Calculated properties

NH2 adsorbed on Ir(211) precovered with 12.8 F per nm² (1.09 nm² cell) was studied in rev-vdW-DF2 (remark: the layer rearranges into a higher form than its reference, and a lower one may exist), where its d_min(N–Ir), adsorbate N to surface Ir equals 2.02 Å and its d_max(N-H) within the adsorbate equals 1.05 Å.